Computed values

copper (Fm-3m, cubic), Mn on Cu's site at the top of the slip by 1/2[1-10] on (110); r²SCAN; magnetic moment of Mn at the site nearest the fault plane: 3.94 Bohr magnetons; local magnetic moment on Mn in the bulk-like region away from the fault: 3.86 Bohr magnetons